First-principles data

Calculations on a C atom (in C4F4; bonded to 2 C, and to Hf of the surface) of reacted hexafluorobutadiene (split into C4F4 (on Hf and O) and 2 × F (on Hf)) on clean monoclinic HfO2(001) surface (θ = 0.95 nm⁻²) with r2SCAN ΔSCF on r2SCAN+rVV10 geometries (remark: its lab check passed, but had no case like this; the surface is metastable, as it has a lower form; other products may be lower; less sure, as electrons probably drifted into a level that the hole pulls down) yield a C 1s binding energy (referenced to the vacuum level of the adsorbate-free surface, calibrated to one measured line) of 290.04 eV.

With PBEsol ΔSCF on r2SCAN+rVV10 geometries, we obtain for a C atom (bonded to H, C and N; one of 2 alike) of intact adsorbed 1,3-dimethylimidazol-2-ylidene on amorphous SiO2 surface at a coverage of 4.1 F atoms per nm² (θ = 0.69 nm⁻²) (remark: its lab check passed, but had no case like this; one small patch, and a learned potential made the glass; the surface is metastable, as it has a lower form) a C 1s binding energy (referenced to the vacuum level of the adsorbate-free surface, calibrated to one measured line) of 292.01 eV.